| Compound | Method | Remark | Transition-state energy relative to the adsorbed reactant [eV] |
|---|---|---|---|
| the reaction Ru(CO)* → Ru* + CO* on Ru(10-15) | r2SCAN+rVV10//rev-vdW-DF2 | the same calculation in rev-vdW-DF2 missed its lab check; an earlier saddle may be higher | 0.19 |